First-principles data

## Si vacancy near the nitrided SiO2/4H-SiC interfaces on both polar faces, 3.2 Å into the 4H-SiC from interface 1, the Si face, (0001), of 4H-SiC against nitrided SiO2, at a site bonded to 4 C
HSE06 results
remark: one site in one model; the defect moves or rebonds away from this site; its rebonding leaves an atom further out short of a bond; a broken-symmetry spin state; this method missed its lab check
optical transition level for charge 0 → +1 above EV of 4H-SiC: 1.37 eV
reorganisation energy released in charge state +1 after vertical charge transition from 0: 0.43 eV
ΔQ (+1/0): 1.3 amu^½ Å